Computed values

compound & symmetry & theory & remark & result \\
\hline
LaAgTe$_2$ & P2$_1$2$_1$2$_1$ & MACE-MPA-0+D3(BJ) (machine-learned potential) & - & B$_0$ 38 GPa \\
Cd$_3$HgZn$_2$Te$_3$Se$_3$ & Cm & r2SCAN meta-GGA & - & conduction-band effective mass 0.08 m0 \\
PbCdSnSe$_3$ & P3m1 & r2SCAN meta-GGA & without LO-TO splitting & highest optical phonon frequency at Γ 160 cm⁻¹ \\
ZrPtAg & I4mm & OFR2 & - & cell volume per atom 18 A^3/atom \\